Simulation summary

Al6 As1 P4 Sb1 (Cm) by DFT (PBE) (remark: doubtful: it includes the strain energy of another functional's geometry) → formation energy from the elements -0.5 eV per atom
PtSn4 (Ccce) by LAK (remark: doubtful: it includes the strain energy of another functional's geometry) → formation energy from the elements -0.1 eV per atom
hexagonal cesium magnesium chloride (P6_3/mmc) by PBE+D3(BJ) → formation energy from the elements -2.1 eV per atom
ordered PdSi0.25Ge0.75 (P2_1/m) by optB86b-vdW (remark: doubtful: it includes the strain energy of another functional's geometry) → formation energy from the elements -0.5 eV per atom
ordered InTe0.5Se0.5 (R3m), two-dimensional structure, 1 layer by PBE+D3 → formation energy from the elements -0.4 eV per atom
Bi1 Ge2 Sb3 Te8 (Pm) by rSCAN (remark: doubtful: it includes the strain energy of another functional's geometry) → formation energy from the elements -0.1 eV per atom
rock-salt SrO (Fm-3m) by SevenNet-0 (machine-learned potential) → formation energy from the elements -2.8 eV per atom [measured: formation enthalpy = -592 kJ/mol, or -3.068 eV/atom (NaCl type, 298 K)]
B1 Ga3 P4 (P-43m) by PET-MAD-S 1.6 (machine-learned potential) → formation energy from the elements -0.4 eV per atom
Ge2 Si2 Ta1 Ti1 (F222) by DFT (PBEsol) → formation energy from the elements -0.5 eV per atom
Mg3LiAu2 (P-3m1) by WC (remark: doubtful: it includes the strain energy of another functional's geometry) → formation energy from the elements -0.5 eV per atom
Bi1 O4 S2 Sc3 (Amm2) by WC (remark: doubtful: it includes the strain energy of another functional's geometry) → formation energy from the elements -2.5 eV per atom
C6 Cr5 Nb1 (Pmmm) by DFT (PBEsol) → formation energy from the elements 0.0 eV per atom
Ag1 Au5 (C2/m) by DFT (r2SCAN) (remark: doubtful: it includes the strain energy of another functional's geometry) → formation energy from the elements 0.0 eV per atom
ordered MgSn0.5Si0.25Ge0.25N2 (P1) by SevenNet-0 (machine-learned potential) → formation energy from the elements -0.7 eV per atom
Bi1 Sb3 Se2 Te4 (Cm) by DFT (PBEsol) → formation energy from the elements -0.2 eV per atom
ordered AlTe0.5Se0.5 (P-6m2) by r2SCAN+D4 → formation energy from the elements -0.6 eV per atom